DFT results

Formula  Symmetry  Case  experiment  Method  Calculated band-gap energy [eV]
B3 MgSe  -  (110) surface, 6.3 Å film  bulk MgSe (zinc blende, F-43m): band gap = 4.05 eV (300 K)  HSE06@PBE  3.51
Cr1 N5 Ti3 Zr1  I4mm  (110) surface, 4.3 Å film  -  PBEsol  0.00
Si3Ge  C2  -  -  HSE06@PBE  1.58
Cl5 Li2 Lu1  I4/m  (100) surface, 8.1 Å film  -  HSE06@PBE  5.24